LAK on r2SCAN geometries run on reduced-density amorphous InGaZnO4 (ρ = 5.53 g cm⁻³), In atom (bonded to 6 O; 3.37 Å from the defect) at an O vacancy holding one H (charge -1; as H on metal; the missing O was bonded to 1 In, 1 Ga and 1 Zn; nearest metals Zn at 1.8 Å, In at 2.4 Å, Ga at 2.8 Å, In at 2.9 Å and Zn at 3.0 Å) (remark: such values missed their lab check, which had only other elements; a learned potential made the glass; metals trap two of the electrons, and in HSE06 such forms are almost never as stable as charge +1; includes a lasting rearrangement of the glass) finished: QCC C_Q for In-115 = -158 MHz